Calculated properties

We ran transition-state theory on r2SCAN+rVV10 (no better than guessing on published processes) on the initial uptake of RuO4 after the inhibitor pyridine (100 Pa; a full layer wherever it stays) on bare TiN(100) versus amorphous SiO2 with 4.1 OH per nm² (precursor at 10 Pa) (remark: this method missed its lab check on sticking probabilities; first steps on ideal surfaces, not a film's selectivity; one patch of a glass that a learned potential made; the limits are for a further step that takes 1 s or no time; the slab has a lower form; this approach missed its lab check on selectivity; uptake on TiN(100) may be too high) and found that its lower limit of log10 of the uptake rate on TiN(100) over that on SiO2 (150 °C) is 11.3, its lower limit of log10 of the uptake rate on TiN(100) over that on SiO2 (250 °C) is 10.0, its lower limit of log10 of the uptake rate on TiN(100) over that on SiO2 (350 °C) is 9.1, its upper limit of log10 of the uptake rate on TiN(100) over that on SiO2 (150 °C) is 23.4, its upper limit of log10 of the uptake rate on TiN(100) over that on SiO2 (250 °C) is 22.0 and its upper limit of log10 of the uptake rate on TiN(100) over that on SiO2 (350 °C) is 21.1.